a Ge dangling bond (backed by three Si) with added OH near the interface of SiO2 on relaxed Si0.75Ge0.25(001), 0.6 Å into the Si0.75Ge0.25 from interface 2 | HISS (remark: one site in one model; the site was built around H, so may be tight; a lower structure may be missing; not checked against measurements) | E_b (positive if bound) relative to an isolated OH radical at fixed charge 0 3.71 eV | OH removal energy to a free OH radical with E_F at the Si0.75Ge0.25 valence-band maximum 3.71 eV | E_b (>0 bound, free OH radical reference) at midgap E_F of Si0.75Ge0.25 3.70 eV | ΔE_b (positive if bound) relative to a free OH radical for E_F = E_CBM(Si0.75Ge0.25) 3.07 eV
As dangling bond (backed by two Ga and one As) with added OH near the interface of Al2O3 on As-terminated GaAs(001), 1.2 Å into the GaAs from interface 2, the lower As-terminated (001) face of GaAs against Al2O3 | HISS (remark: one site in one model; the site was built around H, so may be tight; a lower structure may be missing; the passivant doesn't stay bonded at the defect; the defect moves or rebonds away from this site; its depth differs with its charge; not checked against measurements) | E_b (>0 bound, free OH radical reference) at midgap E_F of GaAs 3.88 eV | ΔE_b (positive if bound) relative to a free OH radical for E_F = E_CBM(GaAs) 4.69 eV